DFT results

| Compound | Symmetry | System | Theory | Remark | Result | expt. |
|---|---|---|---|---|---|---|
| InVC2 | P3m1 | P3m1 order with 40% unlike pairs | PBE | doubtful: a label or description may not fit the structure that was computed | calculated bandgap energy 0.00 eV | - |
| WS2 | P63/mmc, #194 | - | GFN1-xTB (tight binding) | doubtful | CBM effective mass 0.87 m0 | - |
| ZrHfN2O | Cm, #8 | ε_biax = +4.5% in the (010) plane | r²SCAN | - | average volume per atom 12.8 Å³/atom | - |
| orthorhombic Ca2Si | Pnma | -3% uniaxial strain along [010], other dimensions held | SevenNet-0+D3(BJ) (machine-learned potential) | - | strain energy Es 5.541 meV/atom; uniaxial stress (tension positive) -2.297 GPa | - |
| SnTeO4 | Cmmm, #65 | - | PBE | without LO-TO splitting | highest Γ-point phonon frequency 629 cm-1 | - |
| Bi3Sn2Pd3Au7 | P3m1, #156 | - | PET-OMAD-S (machine-learned potential) | - | elastic stiffness c11 113.8 GPa; elastic stiffness c12 108.2 GPa; elastic stiffness c13 78.33 GPa; elastic stiffness c33 137.5 GPa; elastic stiffness c44 6.94 GPa | - |
| SnTiS4 | - | nanosheet, biaxial strain ε∥ = +2.4% | HSEsol | - | E_vac − E_CBM 6.32 eV | - |
| GaAs | Fm-3m, #225 | in the InAs lattice | PET-MAD-S 1.6 (machine-learned potential) | - | polycrystalline shear modulus in the Voigt-Reuss-Hill approximation 17.42 GPa; VRH Young's modulus 42.38 GPa; elastic stiffness c11 54.71 GPa; elastic stiffness c12 10.01 GPa; elastic stiffness c44 14.73 GPa; polycrystalline Poisson's ratio ν (Hill average) 0.216 | unstrained GaAs (F-43m): shear modulus = 46.6 GPa, Young's modulus = 116 GPa, Poisson's ratio = 0.24 |